Relaxed structures from a DFT study of Cu substituting for Si at the coincidence interface of tetragonal MoSi2(110) with O-terminated α-quartz SiO2(0001)

They can include metastable forms and reference structures, such as a clean host or a free molecule. Learned potentials proposed many of the starting structures, and made any amorphous part.

A periodic cell (CuMo47O84Si128), relaxed in r2SCAN with the first 48 atoms held:
260
Lattice="13.5521 0 0 6.7438 11.755 0 -0.2335 0.089 22.9267" pbc="T T T"
Si 16.516 5.208 0.252
Si 14.206 8.975 0.281
Si 16.353 10.419 0.336
Si 7.395 2.476 0.444
Si 11.933 5.32 0.374
Si 7.378 5.059 0.493
Si 9.69 6.48 0.521
Si 7.354 10.395 0.459
Si 11.919 10.469 0.474
Mo 9.691 11.632 0.635
Si 2.939 2.711 0.666
Mo 9.672 3.852 0.741
Mo 14.16 3.919 0.703
Mo 7.372 7.801 0.739
Mo 16.52 7.82 0.676
Mo 18.681 11.581 0.721
Si 5.207 1.284 0.845
Mo 5.17 3.839 0.82
Si 14.221 6.475 0.783
Mo 11.906 7.844 0.814
Mo 14.148 11.671 0.774
Si 9.551 1.259 0.918
Si 5.196 6.381 0.853
Si 9.777 9.135 0.862
Si 18.684 9.075 0.961
Si 13.561 1.619 1.105
Si 11.735 5.017 20.385
Si 16.52 6.663 20.63
Si 7.005 3.799 20.745
Si 12.997 10.16 20.708
Si 10.858 0.272 20.845
Si 2.146 1.629 20.866
O 11.549 3.495 20.899
Si 7.978 8.313 20.953
O 2.802 5.294 21.49
O 13.618 8.91 21.526
O 2.365 0.235 21.636
O 16.378 7.924 21.607
O 7.434 2.557 21.688
O 6.739 5.064 21.739
O 11.591 6.006 21.662
O 17.234 10.795 21.851
O 12.468 11.173 21.883
O 11.331 1.356 22
O 8.478 7.139 22.009
O 7.2 9.367 21.969
O 1.94 2.75 22.056
Si 11.523 3.014 22.494
Si 4.028 0.561 2.942
Mo 1.798 1.883 2.882
Si 8.572 3.203 2.91
Si 13.047 3.306 2.927
Si 6.3 4.481 2.931
Si 10.804 4.501 2.857
Si 15.309 4.528 2.898
Mo 8.553 5.825 2.936
Si 10.818 7.128 2.941
Si 15.353 7.146 2.923
Si 8.512 8.408 2.936
Si 13.059 8.451 2.916
Si 8.549 11.034 2.89
Si 13.068 11.018 2.902
Si 17.547 11.031 2.887
Si 8.532 0.551 3.006
Mo 6.288 1.89 3.009
Mo 10.833 1.871 2.984
Si 4.047 3.229 2.966
Mo 4.034 5.831 3.008
Mo 13.072 5.839 2.958
Si 6.307 7.114 2.979
Si 17.535 8.418 3.022
Mo 6.294 9.725 3.013
Mo 10.785 9.743 3.019
Mo 15.324 9.727 3.002
Si 13.07 0.469 3.064
Si 5.182 1.243 5.188
Si 0.666 1.252 5.206
Si 9.713 1.254 5.202
Si 2.891 2.545 5.19
Si 7.428 2.55 5.226
Si 11.94 2.556 5.216
Mo 14.203 3.842 5.192
Mo 5.161 3.851 5.225
Mo 9.688 3.856 5.205
Si 7.435 5.161 5.197
Si 11.942 5.163 5.207
Si 16.449 5.167 5.224
Si 9.658 6.447 5.179
Si 5.141 6.459 5.229
Si 14.18 6.464 5.188
Mo 7.417 7.762 5.231
Mo 11.932 7.765 5.215
Mo 16.443 7.771 5.244
Si 5.162 9.079 5.241
Si 9.674 9.076 5.203
Si 14.201 9.088 5.198
Si 7.404 10.359 5.245
Si 11.926 10.376 5.223
Si 16.429 10.373 5.21
Mo 9.645 11.705 5.201
Mo 14.176 11.693 5.23
Mo 18.698 11.687 5.233
Si 4.027 0.567 7.416
Mo 1.765 1.876 7.446
Mo 4.031 5.825 7.442
Si 10.807 7.1 7.444
Si 8.566 0.613 7.462
Si 13.051 0.598 7.461
Mo 6.291 1.894 7.464
Mo 10.808 1.925 7.454
Si 4.028 3.222 7.479
Si 8.57 3.207 7.505
Si 13.064 3.189 7.539
Si 6.264 4.496 7.502
Si 10.81 4.478 7.527
Si 15.328 4.496 7.536
Mo 8.546 5.783 7.485
Mo 13.074 5.8 7.473
Si 6.274 7.109 7.503
Si 15.348 7.123 7.475
Si 8.535 8.395 7.489
Si 13.064 8.423 7.479
Si 17.608 8.455 7.547
Mo 6.274 9.705 7.49
Mo 10.789 9.713 7.454
Mo 15.305 9.759 7.477
Si 8.511 11.005 7.479
Si 13.044 11.043 7.496
Si 17.578 11.047 7.5
Si 5.106 1.223 9.63
Si 2.899 2.383 9.638
Mo 9.595 11.627 9.638
Mo 18.707 11.681 9.645
Si 0.599 1.225 9.669
Si 9.803 1.283 9.727
Si 7.345 2.579 9.723
Mo 5.088 3.807 9.667
Si 7.437 5.102 9.723
Si 12.043 5.055 9.726
Si 9.714 6.429 9.687
Si 14.228 6.433 9.688
Si 5.058 6.455 9.734
Mo 7.428 7.701 9.722
Mo 11.97 7.727 9.659
Mo 16.424 7.973 9.735
Si 9.726 9.013 9.723
Si 11.851 10.353 9.742
Si 16.402 10.512 9.739
Mo 14.118 11.76 9.687
Mo 9.721 3.849 9.787
Mo 14.302 3.769 9.782
Si 14.172 9.175 9.769
Si 7.367 10.31 9.77
Cu 16.419 5.414 9.974
Mo 18.668 9.15 10.243
Mo 12.001 2.511 10.772
Si 2.219 4.055 11.777
Si 6.786 0.569 11.921
O 10.052 3.71 11.93
Si 7.624 6.722 11.919
Si 8.95 11.36 11.911
Si 12.317 7.567 11.987
Si 16.649 8.726 11.987
O 3.691 3.343 12.236
O 5.448 1.318 12.52
O 18.274 8.808 12.533
O 12.526 2.005 12.575
O 0.885 0.075 12.74
O 8.762 5.893 12.735
O 13.614 6.951 12.755
O 9.617 10.209 12.83
O 6.329 6.67 12.945
O 15.812 9.687 12.976
O 15.363 4.917 13.114
O 7.685 0.264 13.24
Si 9.454 4.476 13.215
O 11.375 8.146 13.176
Si 4.554 2.438 13.298
Si 13.4 1.047 13.544
Si 5.566 7.916 13.644
Si 14.394 6.009 13.822
Si 10.478 9.313 13.842
O 8.275 3.648 14.026
Si 15.249 10.828 13.975
O 5.598 3.381 14.086
O 3.479 1.679 14.244
O 10.645 4.862 14.259
O 6.71 8.85 14.305
O 12.382 0.139 14.429
O 14.372 1.891 14.547
O 11.511 10.32 14.567
O 13.269 5.259 14.691
O 15.358 6.967 14.708
O 4.462 7.358 14.667
O 16.494 11.489 14.72
O 9.397 8.575 14.778
O 14.191 10.106 14.949
Si 6.951 3.568 14.973
Si 2.253 1.872 15.305
Si 11.796 5.134 15.357
Si 7.912 8.728 15.4
Si 17.893 11.774 15.466
Si 16.708 7.108 15.595
Si 12.733 10.274 15.63
O 6.753 4.947 15.796
O 7.036 2.321 16.014
O 2.442 3.3 16.011
O 11.466 6.517 16.143
O 10.945 1.408 16.253
O 7.648 7.407 16.254
O 7.894 10.058 16.29
O 2.345 0.661 16.378
O 11.892 3.893 16.385
O 3.392 5.745 16.416
O 12.681 11.668 16.425
O 12.512 8.98 16.54
O 18.16 10.535 16.48
O 16.554 8.395 16.561
Si 7.279 5.991 16.907
Si 6.572 1.226 17.118
Si 2.708 4.449 17.105
Si 11.33 2.634 17.22
Si 11.968 7.621 17.215
Si 8.509 11.184 17.258
Si 17.358 9.498 17.443
O 8.629 5.382 17.547
O 14.827 4.882 17.716
O 7.913 0.769 17.913
O 9.995 3.124 17.997
O 6.104 6.293 17.975
O 13.232 7.03 18.017
O 5.4 1.81 18.072
O 10.71 8.072 18.141
O 7.264 11.697 18.141
O 12.478 2.103 18.231
O 3.732 3.888 18.21
O 9.698 10.554 18.171
O 4.91 8.716 18.343
O 16.258 10.35 18.284
Si 9.351 4.458 18.652
Si 14.169 5.943 18.751
Si 5.558 7.39 19.042
Si 15.337 11.505 18.968
Si 13.245 0.958 19.075
Si 4.535 2.773 19.056
Si 10.343 9.356 19.067
O 10.561 5.319 19.306
O 15.38 6.711 19.475
O 8.215 4.056 19.717
O 13.212 5.127 19.753
O 11.715 9.818 19.777
O 14.139 10.834 19.8
O 9.57 0.62 19.944
O 3.434 1.949 19.921
O 4.432 6.674 19.926
O 6.862 7.814 19.915
O 18.894 11.82 19.895
O 0.76 1.68 20.04
O 5.603 3.511 20.004
O 9.241 8.919 20.176

A periodic cell (CuMo47O84Si128), relaxed in r2SCAN with the first 48 atoms held:
260
Lattice="13.5521 0 0 6.7438 11.755 0 -0.2335 0.089 22.9267" pbc="T T T"
Si 16.516 5.208 0.252
Si 14.206 8.975 0.281
Si 16.353 10.419 0.336
Si 7.395 2.476 0.444
Si 11.933 5.32 0.374
Si 7.378 5.059 0.493
Si 9.69 6.48 0.521
Si 7.354 10.395 0.459
Si 11.919 10.469 0.474
Mo 9.691 11.632 0.635
Si 2.939 2.711 0.666
Mo 9.672 3.852 0.741
Mo 14.16 3.919 0.703
Mo 7.372 7.801 0.739
Mo 16.52 7.82 0.676
Mo 18.681 11.581 0.721
Si 5.207 1.284 0.845
Mo 5.17 3.839 0.82
Si 14.221 6.475 0.783
Mo 11.906 7.844 0.814
Mo 14.148 11.671 0.774
Si 9.551 1.259 0.918
Si 5.196 6.381 0.853
Si 9.777 9.135 0.862
Si 18.684 9.075 0.961
Si 13.561 1.619 1.105
Si 11.735 5.017 20.385
Si 16.52 6.663 20.63
Si 7.005 3.799 20.745
Si 12.997 10.16 20.708
Si 10.858 0.272 20.845
Si 2.146 1.629 20.866
O 11.549 3.495 20.899
Si 7.978 8.313 20.953
O 2.802 5.294 21.49
O 13.618 8.91 21.526
O 2.365 0.235 21.636
O 16.378 7.924 21.607
O 7.434 2.557 21.688
O 6.739 5.064 21.739
O 11.591 6.006 21.662
O 17.234 10.795 21.851
O 12.468 11.173 21.883
O 11.331 1.356 22
O 8.478 7.139 22.009
O 7.2 9.367 21.969
O 1.94 2.75 22.056
Si 11.523 3.014 22.494
Si 4.033 0.563 2.946
Mo 1.803 1.883 2.881
Si 8.575 3.203 2.909
Si 13.049 3.307 2.923
Si 6.305 4.481 2.928
Si 10.807 4.502 2.855
Si 15.314 4.528 2.894
Mo 8.556 5.828 2.933
Si 10.82 7.131 2.94
Si 15.356 7.148 2.921
Si 8.518 8.412 2.939
Si 13.062 8.454 2.918
Si 8.553 11.035 2.893
Si 13.071 11.019 2.906
Si 17.55 11.032 2.889
Si 8.534 0.55 3.009
Mo 6.292 1.89 3.009
Mo 10.837 1.87 2.98
Si 4.051 3.228 2.965
Mo 4.039 5.83 3.007
Mo 13.073 5.842 2.954
Si 6.313 7.116 2.977
Si 17.538 8.421 3.021
Mo 6.298 9.726 3.012
Mo 10.789 9.744 3.021
Mo 15.327 9.728 3.003
Si 13.075 0.47 3.065
Si 5.191 1.241 5.199
Si 0.673 1.252 5.21
Si 9.719 1.255 5.199
Si 2.897 2.547 5.187
Si 7.436 2.546 5.224
Si 11.944 2.557 5.207
Mo 14.206 3.844 5.178
Mo 5.169 3.857 5.219
Mo 9.692 3.858 5.197
Si 2.903 5.168 5.223
Si 7.443 5.163 5.193
Si 11.942 5.166 5.203
Si 5.153 6.462 5.21
Si 9.664 6.451 5.177
Si 14.183 6.464 5.181
Mo 7.42 7.767 5.232
Mo 11.938 7.766 5.212
Mo 16.452 7.768 5.24
Si 5.167 9.081 5.243
Si 9.682 9.084 5.223
Si 14.201 9.09 5.204
Si 7.411 10.363 5.245
Si 11.935 10.381 5.233
Si 16.433 10.374 5.21
Mo 9.65 11.709 5.204
Mo 14.181 11.692 5.234
Mo 18.705 11.687 5.232
Si 4.032 0.554 7.436
Mo 1.768 1.906 7.441
Mo 10.817 1.926 7.439
Si 10.814 7.107 7.444
Si 15.319 7.136 7.446
Mo 10.784 9.714 7.437
Si 8.577 0.611 7.451
Si 13.056 0.608 7.468
Mo 6.306 1.903 7.463
Si 4.058 3.206 7.458
Si 8.58 3.21 7.502
Si 13.063 3.192 7.521
Si 6.295 4.498 7.486
Si 10.819 4.48 7.523
Si 15.327 4.496 7.506
Mo 4.028 5.819 7.462
Mo 8.552 5.788 7.474
Mo 13.085 5.786 7.455
Si 6.292 7.115 7.498
Si 8.561 8.406 7.501
Si 13.046 8.435 7.497
Si 17.603 8.451 7.548
Mo 6.271 9.703 7.503
Mo 15.324 9.74 7.473
Si 8.514 11.02 7.487
Si 17.579 11.052 7.501
Si 13.051 11.037 7.582
Si 5.106 1.116 9.607
Si 2.94 2.461 9.626
Mo 5.136 3.849 9.624
Mo 9.53 11.712 9.647
Mo 18.706 11.7 9.647
Mo 7.478 0.039 9.698
Si 9.789 1.28 9.71
Si 14.142 1.266 9.677
Si 7.367 2.57 9.734
Si 12.05 5.044 9.741
Si 7.47 5.1 9.729
Si 2.943 5.239 9.721
Si 9.743 6.44 9.663
Si 14.199 6.439 9.689
Si 5.124 6.456 9.737
Mo 11.979 7.638 9.659
Mo 7.462 7.723 9.726
Mo 16.414 7.846 9.703
Si 9.807 9.096 9.736
Si 14.091 9.207 9.741
Si 16.412 10.469 9.737
Mo 14.313 3.816 9.777
Mo 9.735 3.851 9.787
Si 7.391 10.329 9.792
Mo 5.154 9.121 10.109
Cu 11.919 10.362 10.075
Mo 11.942 2.482 10.793
Si 6.745 0.579 11.916
O 10.029 3.684 11.93
Si 15.602 3.95 11.867
Si 7.639 6.731 11.925
Si 16.658 8.743 11.923
Si 8.897 11.376 11.911
Si 12.307 7.6 11.993
O 3.528 3.285 12.314
O 5.421 1.353 12.512
O 18.248 8.802 12.521
O 12.484 2.016 12.602
O 0.822 0.063 12.741
O 8.75 5.87 12.742
O 13.598 7.03 12.802
O 9.587 10.251 12.845
O 6.326 6.687 12.928
O 15.786 9.664 12.929
O 15.297 4.954 13.113
O 11.316 8.155 13.15
O 7.613 0.21 13.242
Si 9.419 4.443 13.217
Si 4.496 2.421 13.32
Si 13.364 1.047 13.556
Si 5.538 7.918 13.63
Si 14.346 6.047 13.848
Si 10.446 9.33 13.835
Si 15.218 10.786 13.949
O 8.219 3.619 14.001
O 5.531 3.393 14.091
O 3.481 1.616 14.294
O 10.597 4.813 14.279
O 6.67 8.854 14.312
O 12.351 0.147 14.45
O 14.366 1.887 14.538
O 4.438 7.339 14.649
O 11.499 10.312 14.564
O 13.215 5.274 14.684
O 15.331 6.96 14.75
O 16.464 11.46 14.689
O 9.364 8.587 14.767
O 14.181 10.049 14.938
Si 6.903 3.547 14.963
Si 2.235 1.844 15.322
Si 11.754 5.106 15.364
Si 7.881 8.717 15.395
Si 17.846 11.762 15.463
Si 16.702 7.091 15.602
Si 12.725 10.237 15.621
O 6.735 4.915 15.807
O 6.992 2.286 15.987
O 2.431 3.281 16.009
O 11.415 6.477 16.168
O 7.635 7.377 16.224
O 10.88 1.39 16.257
O 7.862 10.029 16.311
O 2.299 0.644 16.402
O 11.888 3.855 16.377
O 3.396 5.721 16.41
O 12.692 11.619 16.438
O 12.484 8.935 16.516
O 18.129 10.527 16.476
O 16.558 8.369 16.579
Si 7.27 5.972 16.902
Si 6.564 1.195 17.111
Si 2.712 4.429 17.103
Si 11.312 2.607 17.22
Si 11.95 7.588 17.216
Si 8.491 11.151 17.275
O 8.624 5.372 17.544
Si 17.351 9.486 17.451
O 14.838 4.863 17.727
O 7.918 0.763 17.901
O 9.995 3.119 18.011
O 6.103 6.29 17.975
O 13.232 7.003 17.996
O 5.4 1.776 18.078
O 12.472 2.06 18.21
O 3.745 3.865 18.196
O 10.713 8.049 18.163
O 9.702 10.529 18.16
O 7.263 11.651 18.182
O 4.916 8.719 18.346
O 16.25 10.334 18.295
Si 9.351 4.458 18.654
Si 14.173 5.932 18.749
Si 5.56 7.388 19.042
Si 15.337 11.502 18.965
Si 13.246 0.941 19.082
Si 4.542 2.754 19.052
Si 10.347 9.343 19.071
O 10.563 5.32 19.305
O 15.378 6.71 19.476
O 8.219 4.061 19.724
O 13.213 5.123 19.756
O 11.718 9.815 19.776
O 14.136 10.843 19.802
O 9.574 0.619 19.937
O 3.437 1.944 19.924
O 4.432 6.674 19.925
O 6.864 7.811 19.915
O 18.898 11.811 19.909
O 0.761 1.683 20.035
O 5.61 3.502 19.995
O 9.244 8.92 20.183

A periodic cell (CuMo47O84Si128), relaxed in r2SCAN with the first 48 atoms held:
260
Lattice="13.5521 0 0 6.7438 11.755 0 -0.2335 0.089 22.9267" pbc="T T T"
Si 16.516 5.208 0.252
Si 14.206 8.975 0.281
Si 16.353 10.419 0.336
Si 7.395 2.476 0.444
Si 11.933 5.32 0.374
Si 7.378 5.059 0.493
Si 9.69 6.48 0.521
Si 7.354 10.395 0.459
Si 11.919 10.469 0.474
Mo 9.691 11.632 0.635
Si 2.939 2.711 0.666
Mo 9.672 3.852 0.741
Mo 14.16 3.919 0.703
Mo 7.372 7.801 0.739
Mo 16.52 7.82 0.676
Mo 18.681 11.581 0.721
Si 5.207 1.284 0.845
Mo 5.17 3.839 0.82
Si 14.221 6.475 0.783
Mo 11.906 7.844 0.814
Mo 14.148 11.671 0.774
Si 9.551 1.259 0.918
Si 5.196 6.381 0.853
Si 9.777 9.135 0.862
Si 18.684 9.075 0.961
Si 13.561 1.619 1.105
Si 11.735 5.017 20.385
Si 16.52 6.663 20.63
Si 7.005 3.799 20.745
Si 12.997 10.16 20.708
Si 10.858 0.272 20.845
Si 2.146 1.629 20.866
O 11.549 3.495 20.899
Si 7.978 8.313 20.953
O 2.802 5.294 21.49
O 13.618 8.91 21.526
O 2.365 0.235 21.636
O 16.378 7.924 21.607
O 7.434 2.557 21.688
O 6.739 5.064 21.739
O 11.591 6.006 21.662
O 17.234 10.795 21.851
O 12.468 11.173 21.883
O 11.331 1.356 22
O 8.478 7.139 22.009
O 7.2 9.367 21.969
O 1.94 2.75 22.056
Si 11.523 3.014 22.494
Si 4.032 0.562 2.945
Mo 1.801 1.884 2.881
Si 8.575 3.204 2.913
Si 13.047 3.306 2.925
Si 6.305 4.481 2.931
Si 10.803 4.5 2.863
Si 15.311 4.528 2.895
Mo 8.555 5.826 2.937
Si 10.819 7.129 2.94
Si 15.355 7.147 2.92
Si 8.515 8.409 2.936
Si 13.06 8.453 2.914
Si 8.551 11.035 2.891
Si 13.071 11.021 2.905
Si 17.549 11.033 2.889
Si 8.536 0.552 3.01
Mo 6.292 1.89 3.012
Mo 10.834 1.871 2.986
Si 4.051 3.228 2.965
Mo 4.037 5.829 3.008
Mo 13.072 5.84 2.957
Si 6.312 7.115 2.977
Si 17.537 8.421 3.019
Mo 6.297 9.725 3.014
Mo 10.787 9.744 3.017
Mo 15.326 9.729 3.004
Si 13.072 0.471 3.065
Si 5.19 1.247 5.204
Si 0.67 1.253 5.209
Si 9.713 1.255 5.217
Si 2.895 2.545 5.186
Si 7.441 2.55 5.23
Si 11.938 2.556 5.215
Mo 14.203 3.843 5.187
Mo 5.166 3.861 5.223
Mo 9.691 3.854 5.212
Si 2.901 5.168 5.222
Si 7.442 5.158 5.203
Si 11.939 5.165 5.208
Si 9.661 6.445 5.178
Si 5.149 6.462 5.211
Si 14.178 6.465 5.178
Mo 7.42 7.764 5.234
Mo 11.932 7.767 5.214
Mo 16.45 7.767 5.239
Si 5.165 9.082 5.241
Si 9.678 9.081 5.204
Si 14.2 9.089 5.192
Si 7.41 10.363 5.246
Si 11.928 10.38 5.223
Si 16.434 10.373 5.212
Mo 9.646 11.707 5.199
Mo 14.183 11.69 5.233
Mo 18.702 11.689 5.235
Si 4.037 0.57 7.416
Mo 1.769 1.898 7.449
Mo 6.283 1.887 7.433
Si 10.805 7.104 7.444
Si 15.322 7.137 7.439
Si 8.551 0.62 7.495
Si 13.056 0.602 7.467
Mo 10.824 1.922 7.467
Si 4.051 3.215 7.467
Si 13.064 3.196 7.52
Si 6.29 4.478 7.502
Si 10.811 4.479 7.531
Si 15.316 4.497 7.505
Mo 4.018 5.825 7.463
Mo 8.55 5.79 7.485
Mo 13.079 5.802 7.467
Si 6.287 7.113 7.495
Si 8.547 8.402 7.489
Si 13.056 8.428 7.475
Si 17.614 8.46 7.546
Mo 6.277 9.71 7.493
Mo 10.789 9.719 7.457
Mo 15.318 9.732 7.468
Si 8.519 11.019 7.487
Si 13.053 11.039 7.499
Si 17.573 11.051 7.498
Si 8.561 3.194 7.6
Si 5.17 1.288 9.601
Si 2.918 2.436 9.629
Mo 9.599 11.669 9.644
Mo 18.689 11.694 9.648
Si 9.719 1.298 9.709
Si 14.142 1.258 9.669
Mo 5.091 3.897 9.653
Si 7.416 5.058 9.701
Si 12.051 5.06 9.736
Si 2.941 5.242 9.716
Si 9.711 6.443 9.689
Si 5.14 6.476 9.736
Si 14.185 6.46 9.691
Mo 7.446 7.714 9.722
Mo 11.958 7.736 9.654
Mo 16.444 7.833 9.697
Si 9.736 9.04 9.731
Si 16.413 10.469 9.733
Mo 14.138 11.666 9.686
Mo 14.319 3.818 9.782
Mo 9.784 3.866 9.836
Si 14.184 9.143 9.759
Si 7.371 10.332 9.771
Si 11.863 10.37 9.765
Cu 7.449 2.502 10.056
Mo 5.136 9.131 10.198
Mo 11.95 2.473 10.78
Si 6.794 0.641 11.894
O 10.044 3.707 11.942
Si 15.631 3.956 11.855
Si 7.614 6.724 11.911
Si 16.649 8.744 11.922
Si 8.937 11.374 11.91
Si 12.308 7.598 11.98
O 3.576 3.3 12.277
O 5.425 1.323 12.525
O 18.253 8.808 12.52
O 12.495 1.993 12.585
O 0.864 0.069 12.74
O 8.74 5.882 12.731
O 13.603 6.982 12.754
O 9.602 10.216 12.82
O 6.316 6.681 12.934
O 15.789 9.69 12.912
O 15.325 4.938 13.12
O 7.723 0.314 13.195
Si 9.421 4.469 13.225
O 11.369 8.166 13.176
Si 4.513 2.422 13.307
Si 13.381 1.038 13.549
Si 5.536 7.916 13.633
Si 14.355 6.033 13.831
Si 10.447 9.314 13.84
Si 15.234 10.835 13.917
O 8.234 3.635 14.013
O 5.55 3.389 14.081
O 3.472 1.641 14.274
O 10.6 4.848 14.28
O 6.666 8.851 14.318
O 12.371 0.132 14.441
O 14.363 1.891 14.537
O 4.427 7.346 14.644
O 11.447 10.321 14.607
O 13.225 5.268 14.675
O 15.322 6.971 14.73
O 9.354 8.55 14.74
O 16.483 11.443 14.706
O 14.142 10.118 14.859
Si 6.912 3.554 14.965
Si 2.236 1.859 15.316
Si 11.765 5.122 15.362
Si 7.884 8.712 15.392
Si 17.869 11.759 15.463
Si 16.688 7.105 15.594
Si 12.717 10.26 15.611
O 6.732 4.923 15.806
O 7.001 2.294 15.99
O 2.43 3.294 16.006
O 10.907 1.397 16.243
O 11.443 6.499 16.159
O 7.628 7.386 16.24
O 7.896 10.036 16.292
O 2.309 0.659 16.396
O 11.886 3.871 16.376
O 3.38 5.739 16.41
O 12.689 11.632 16.443
O 12.542 8.944 16.503
O 18.15 10.533 16.488
O 16.548 8.389 16.563
Si 7.269 5.974 16.906
Si 6.565 1.207 17.115
Si 2.705 4.441 17.102
Si 11.318 2.615 17.214
Si 11.972 7.611 17.208
Si 8.497 11.165 17.266
Si 17.352 9.492 17.447
O 8.625 5.372 17.542
O 14.828 4.869 17.723
O 7.916 0.771 17.908
O 9.995 3.118 18.002
O 6.102 6.283 17.982
O 13.232 7.016 18.013
O 5.397 1.793 18.074
O 10.721 8.082 18.132
O 12.473 2.073 18.212
O 3.738 3.877 18.197
O 9.697 10.551 18.172
O 7.253 11.66 18.157
O 4.906 8.709 18.342
O 16.251 10.342 18.289
Si 9.351 4.456 18.651
Si 14.171 5.936 18.753
Si 5.558 7.386 19.044
Si 15.336 11.505 18.966
Si 13.244 0.944 19.074
Si 4.537 2.766 19.052
Si 10.346 9.355 19.067
O 10.563 5.319 19.303
O 15.382 6.709 19.473
O 8.219 4.058 19.721
O 13.214 5.124 19.759
O 11.716 9.818 19.779
O 14.136 10.84 19.8
O 9.572 0.62 19.94
O 3.436 1.951 19.923
O 4.434 6.671 19.931
O 6.862 7.815 19.915
O 18.896 11.814 19.903
O 0.763 1.675 20.029
O 5.608 3.509 19.996
O 9.244 8.912 20.173
